DFT results

* tetragonal Ca₂IrPd₃Ga₄ (space group P4̄m2, no. 115), neutral iridium self-interstitial, 30-atom simulation cell, with respect to the elemental phases: HSE06 hybrid DFT (remark: doubtful: it includes the strain energy of another functional's geometry) formation energy 0.95 eV